Crystal & Space group & Case & Method & Remark & PAW-sphere p spin population of the atom [electrons] \\
\hline
AlN (aluminum nitride) & - & complex of germanium at the aluminum position and the nitrogen self-interstitial, charge -1, spin 1/2, about Cs symmetry, nucleus: N with 3 Al at 1.83 to 1.91 Å and 1 Ge at 2.03 Å, 2.03 Å from the atom with the most spin & HSE06 & this charge is never the stable one & 0.094 \\
ordered Hf0.5Zr0.5O2 & Pc & complex of nitrogen at the oxygen position and silicon at the hafnium position, polar orthorhombic phase, Hf and Zr in alternate (001) planes, charge +2, spin 1/2, on the O site with 2 Hf and 2 Zr at a mean 2.19 Å, about C1 symmetry, nucleus: O with 1 N at 1.36 Å, 1 Zr at 2.15 Å and 1 Hf at 2.24 Å, 1.36 Å from the atom with the most spin & HSE06 & - & 0.162 \\
corundum (alumina) & - & complex of zinc at the aluminum position and an aluminum monovacancy, charge -2, spin 1, about C1 symmetry, nucleus: O with 3 Al at 1.87 to 1.93 Å, with the most spin & HSE06 & - & 0.645 \\
β-gallium oxide & C2/m & complex of carbon at the oxygen position and tin at the gallium position, charge 0, spin 1/2, on the Ga site with 6 O at a mean 2.00 Å and the O site with 3 Ga at a mean 1.87 Å, about Cs symmetry, nucleus: O with 3 Ga at 1.84 to 1.96 Å, 2.75 Å from the atom with the most spin & HSE06 & this charge is never the stable one & 0.035 \\
low quartz (silica) & - & complex of gallium at the silicon position and tin at the silicon position, charge 0, spin 1/2, about C1 symmetry, nucleus: O with 1 Ga at 1.98 Å and 1 Sn at 2.00 Å, with the most spin & HSE06 & - & 0.711 \\
monoclinic hafnium oxide & - & selenium at the oxygen position, charge +1, spin 1/2, on the O site with 3 Hf at a mean 2.08 Å, about C1 symmetry, nucleus: O with 3 Hf at 2.05 to 2.25 Å, 2.44 Å from the atom with the most spin & HSE06 & this charge is never the stable one & 0.180 \\
cubic yttrium oxide & - & complex of calcium at the yttrium position and zirconium at the yttrium position, charge -1, spin 1/2, on the Y site with 6 O at a mean 2.28 Å and the Y site with 6 O at a mean 2.28 Å, about C1 symmetry, nucleus: O with 1 Zr at 2.17 Å, 2 Y at 2.26 to 2.35 Å and 1 Ca at 2.44 Å, 2.17 Å from the atom with the most spin & HSE06 & - & 0.007 \\
GaN (gallium nitride) & - & complex of calcium at the gallium position and lithium at the gallium position, charge -2, spin 1/2, about Cs symmetry, nucleus: N with 3 Ga at 1.88 to 1.89 Å and 1 Li at 2.00 Å, 3.11 Å from the atom with the most spin, mean of 2 alike & HSE06 & - & 0.015 \\
monoclinic zirconia & - & nickel at the zirconium position, charge +1, spin 1/2, about C1 symmetry, nucleus: O with 1 Ni at 1.87 Å and 3 Zr at 2.19 to 2.32 Å, 3.8 Å from the atom with the most spin & HSE06 & a lower, rearranged state exists & -0.010 \\
h-BN & P63/mmc & Mg on B's site next to N on B's site, at the measured lattice, charge +2, spin 1/2, about C1 symmetry, nucleus: N with 2 B at 1.43 Å and 1 Mg at 1.97 Å, with the most spin & HSE06 & - & 0.452 \\